Computed values

| crystal | space group | case | functional | result |
|---|---|---|---|---|
| NaLiMnS2 | Cm | - | PBEsol | shear modulus (Hill average) 22.93 GPa; Young's modulus (Hill average) 57.85 GPa; largest spin moment on one atom 3.929 μB; Poisson's ratio (Hill average) 0.261; longitudinal speed of sound in a polycrystal 5.093 km/s; transverse speed of sound in a polycrystal 2.895 km/s |
| CrPbPt6 | P4/mmm | - | MACE-MPA-0 (machine-learned potential) | shear modulus (Hill average) 51.29 GPa; Young's modulus (Hill average) 141.8 GPa; elastic constant C11 262.8 GPa; elastic constant C12 172.7 GPa; elastic constant C13 171.2 GPa; elastic constant C33 254.3 GPa |
| HgSe2Te | C2/m | - | optB88-vdW | shear modulus (Hill average) 16.69 GPa; Young's modulus (Hill average) 43.12 GPa; Poisson's ratio (Hill average) 0.292 |
| ordered Cd0.25Hg0.75S | P-43m | at the lattice parameters of MgHg3S4 | BLYP | shear modulus (Hill average) 14.76 GPa; Young's modulus (Hill average) 40.38 GPa; elastic constant C11 61.21 GPa; elastic constant C12 45.64 GPa; elastic constant C44 22.63 GPa; Poisson's ratio (Hill average) 0.368 |